crystal, space group, case, theory, remark, result
Ti2WMoS2Se6, Pmm2, "+2% biaxial strain in the (010) plane, other dimensions held", r2SCAN+D3(BJ), -, density of states within about 0.4 eV of the Fermi energy 0.507 states/eV per atom; energy relative to the unstrained structure 10.39 meV/atom; average of the two in-plane principal stresses (tension taken as positive) 3.877 GPa
AlAgLa4, P4/mmm, -, optB88-vdW, -, density of states within about 0.4 eV of the Fermi energy 1.250 states/eV per atom
BiY2O2, I4/mmm, -, hybrid DFT (HSE06), -, density of states within about 0.4 eV of the Fermi energy 0.103 states/eV per atom
NbTa2V3C6, P-3m1, -, DFT (LDA), -, density of states within about 0.4 eV of the Fermi energy 0.442 states/eV per atom
ScYS2, P4/mmm, -, mBEEF, -, density of states within about 0.4 eV of the Fermi energy 0.524 states/eV per atom; enthalpy of mixing ΔH_mix from the Fm-3m end members ScS and YS 31.80 meV/atom
ZrSc3, I4/mmm, -, DFT (r2SCAN), -, density of states within about 0.4 eV of the Fermi energy 1.482 states/eV per atom
In2B5N6P, R3m, -, MS-B86bl, -, density of states within about 0.4 eV of the Fermi energy 0.145 states/eV per atom
ordered Mg0.5Cd0.5Sc4Zr, I4/mmm, -, DFT-PBEsol, -, density of states within about 0.4 eV of the Fermi energy 1.400 states/eV per atom
B3P2Bi, P3m1, on the lattice of B3P2Sb, hybrid DFT (HSE06), -, density of states within about 0.4 eV of the Fermi energy 0.053 states/eV per atom
BaCaAg2Sn2, C2, -, rev-vdW-DF2, -, density of states within about 0.4 eV of the Fermi energy 0.345 states/eV per atom
Ta3P5, Cmcm, -, DFT (r2SCAN), doubtful: this method may have relaxed the cell to another structure than the given one, density of states within about 0.4 eV of the Fermi energy 0.505 states/eV per atom
Ni10PtFe, C2/m, -2.4% [010] uniaxial strain, HISS, -, density of states within about 0.4 eV of the Fermi energy 0.184 states/eV per atom; spin polarization ratio near the Fermi energy 5.16 %; highest spin moment of any atom 3.491 μB; energy relative to the unstrained structure 2.616 meV/atom; uniaxial normal stress (compression negative) -3.131 GPa
Y2RuNi, P4/mmm, -, rSCAN, -, density of states within about 0.4 eV of the Fermi energy 0.449 states/eV per atom
tetragonal zirconium(II) hydride, -, -, DFT (LDA), -, density of states within about 0.4 eV of the Fermi energy 0.218 states/eV per atom
SnPbGe10, Cm, -, DFT (LDA), -, density of states within about 0.4 eV of the Fermi energy 0.108 states/eV per atom
V3Cr2W7, Immm, +1.2% biaxial strain in the (100) plane, DFT (r2SCAN), -, density of states within about 0.4 eV of the Fermi energy 0.505 states/eV per atom; energy relative to the unstrained structure 5.641 meV/atom; average of the two in-plane principal stresses (tension taken as positive) 5.116 GPa